Simulation summary

G₀W₀@r2SCAN (with r2SCAN's spin-orbit coupling added) gives α-PbO2-type GeO2 (Pbcn) a theoretical direct QP gap minus fundamental QP gap (G_0W_0, SOC included) of 0.00 eV.

G₀W₀@r2SCAN (with r2SCAN's spin-orbit coupling added) gives ZnO (F-43m) a theoretical direct QP gap minus fundamental QP gap (G_0W_0, SOC included) of 0.00 eV.